{"formula": "triclinic LiSr3Pd", "sg": "P-1, #2", "xc": "r²SCAN", "shear modulus [GPa]": 9, "Young's modulus [GPa]": 23}
{"formula": "cubic Zr4As3", "sg": "I-43d, #220", "xc": "r2SCAN+rVV10", "shear modulus [GPa]": 67, "Young's modulus [GPa]": 173}
{"formula": "tetragonal Li3MgAl2", "sg": "I41/amd, #141", "xc": "r2SCAN+rVV10", "shear modulus [GPa]": 34, "Young's modulus [GPa]": 79}
{"formula": "monoclinic Ni3TeSe", "sg": "P21/m, #11", "xc": "r2SCAN+rVV10", "shear modulus [GPa]": 42, "Young's modulus [GPa]": 111}
{"formula": "Zr4Cu3", "sg": "I4/mmm", "xc": "r²SCAN", "shear modulus [GPa]": 43, "Young's modulus [GPa]": 115}
{"formula": "ZrPdCu", "sg": "I4mm", "xc": "r²SCAN", "shear modulus [GPa]": 54, "Young's modulus [GPa]": 145}
{"formula": "Pt5ZnAl2", "sg": "Cmmm", "xc": "r2SCAN+rVV10", "shear modulus [GPa]": 98, "Young's modulus [GPa]": 258}
{"formula": "orthorhombic YRu2SiC", "sg": "Cmcm, #63", "xc": "r2SCAN+rVV10", "shear modulus [GPa]": 86, "Young's modulus [GPa]": 225}
{"formula": "cubic perovskite SrNiO3", "xc": "r²SCAN", "shear modulus [GPa]": 71, "Young's modulus [GPa]": 186}
{"formula": "hexagonal Hf36Si17C18Sb", "sg": "P-6m2, #187", "xc": "r²SCAN", "shear modulus [GPa]": 113, "Young's modulus [GPa]": 277}
{"formula": "HoRh2Sn", "sg": "I4/mmm", "xc": "r²SCAN", "shear modulus [GPa]": 62, "Young's modulus [GPa]": 165}
{"formula": "tetragonal FeCo5Ga2", "sg": "I4/mmm, #139", "xc": "r2SCAN+rVV10", "shear modulus [GPa]": 95, "Young's modulus [GPa]": 243}
{"formula": "orthorhombic Th3Si2S", "sg": "Immm, #71", "xc": "r²SCAN", "shear modulus [GPa]": 51, "Young's modulus [GPa]": 131}
{"formula": "monoclinic Cs3(SeH)Se", "sg": "P21/c, #14", "xc": "r2SCAN+rVV10", "shear modulus [GPa]": 5, "Young's modulus [GPa]": 12}
{"formula": "monoclinic Zn3Mo2O9", "sg": "P21/m, #11", "xc": "r²SCAN", "shear modulus [GPa]": 28, "Young's modulus [GPa]": 71}
{"formula": "hexagonal Mg4Pt2GaSi", "sg": "P-6m2, #187", "xc": "r2SCAN+rVV10", "shear modulus [GPa]": 66, "Young's modulus [GPa]": 165}